Simulation summary

hydroxylated (101) face of α-cristobalite (SiO<sub>2</sub>) bearing 4.9 Q³ silanols per nm², etch step (*O)3SiF + HBr(g) → (*O)2SiBrF + *OH (HBr breaking the Si-O back bond), 1.63 nm² cell by transition-state theory on r²SCAN+rVV10 (remark: this method missed its lab check on barriers) → log10 of the reaction rate per free site in s⁻¹ from the gas phase at 1 Torr and 25 °C -17.4, log10 of the reaction rate per free site in s⁻¹ from the gas phase at 1 Torr and 250 °C -9.1, log10 of the reaction rate per free site in s⁻¹ from the gas phase at 1 Torr and 600 °C -4.5, base-10 logarithm of the first-order rate constant in s⁻¹ for reaction of the adsorbed reactant at 25 °C -11.9, base-10 logarithm of the first-order rate constant in s⁻¹ for reaction of the adsorbed reactant at 250 °C -1.7, base-10 logarithm of the first-order rate constant in s⁻¹ for reaction of the adsorbed reactant at 600 °C 3.7
Cl-terminated Si(100)-(2×1) (one Cl per dimer atom), etch step (*Ge)(*Si)(*SiCl)SiCl + HCl(g) → (*Ge)(*SiCl)SiCl2 + *SiH (HCl breaking the Si-Si back bond; Ge in place of one of the site's Si neighbours), 1.18 nm² cell by transition-state theory on rev-vdW-DF2//r²SCAN+rVV10 (remark: r2SCAN+rVV10 missed its lab check on barriers; a higher saddle may lie on the way) → log10 of the reaction rate per free site in s⁻¹ from the gas phase at 1 Torr and 25 °C -19.7, log10 of the reaction rate per free site in s⁻¹ from the gas phase at 1 Torr and 250 °C -10.0, log10 of the reaction rate per free site in s⁻¹ from the gas phase at 1 Torr and 600 °C -4.7, base-10 logarithm of the first-order rate constant in s⁻¹ for reaction of the adsorbed reactant at 25 °C -13.7